{"formula": "InAs (indium arsenide)", "case": "hydrogen substituting for arsenic, relaxed off-site H, interstitial–vacancy-like configuration, defect charge +2", "xc": "r2SCAN meta-GGA", "distance from H to In (the 2 nearest In among the neighbors of H and of its starting site) [Å]": 2.09, "distance from H to In (the 3rd to 4th nearest In among the neighbors of H and of its starting site) [Å]": 3.90}